First-principles data

At the GLLB-SC level, CdMg6O8Zn (space group P2/m) (+1% (010) biaxial strain) shows a calculated Eg (direct) of 4.947 eV.
At the GGA-PBEsol level, GeNiRuSi (space group Pm) shows an avg. NN distance at the Ru site (10 neighbors) of 2.622 Å.
According to PBE+D3(BJ), In8SSe3Te4 (space group P3m1) has an average volume per atom of 31.8 Å3/atom.
At the SevenNet-0 (machine-learned potential) level, WC-type tantalum(III) nitride shows a min. optical phonon freq. at Γ (imag. as negative) of 422.9 cm⁻¹.
At the WC level, magnesium tin nitride (MgSnN2) (space group R-3m) shows an average volume per atom of 11.5 Å3/atom.
At the GGA-PBE level, FeSi-type GeRu (-1% (111) biaxial strain) shows an a-axis length of 4.866 Å, a crystal density of 10.01 g/cc, an avg. NN distance rNN of 2.464 Å, a shortest Ru–X distance (X in the first shell) of 2.459 Å, a longest Ru bond length in the first coordination shell of 3.008 Å and a relative change in the (111) interplanar spacing of 0.649 %. When unstrained GeRu (FeSi type, P213) is measured, a = 4.846 Å (x-ray diffraction).
According to GGA-PBEsol, Ge2O8SiSn (space group Cmmm) (under uniaxial strain of -1.5% in the [100] direction) (remark: without LO-TO splitting) has a highest optical phonon frequency at Γ of 843 cm⁻¹.
According to GGA-PBE, CdO2Zn (space group R3m) (-1.5% (10-10) biaxial strain) has an elastic strain energy of 2.876 meV/atom and a mean biaxial stress (tension positive) of -2.120 GPa.